First-principles data

crystal; space group; case; functional; magnetic moment [μB/atom]
intermetallic MgFePt2; P4/mmm; -; PBEsol+SOC; 0.87
NbRhCo4; F-43m; -; r2SCAN; 1.21
Rb2MnCl4Br2; I4/mmm; on the lattice of K2MnCl4Br2; rSCAN; 0.33
intermetallic Ni2AuIn; P4/mmm; on the lattice of Pd2AuIn; rev-vdW-DF2; 0.00